First-principles data

PET-OMat-S (machine-learned potential) gives Zn4TeS3 (P63mc) a heat of formation of -0.70 eV per atom.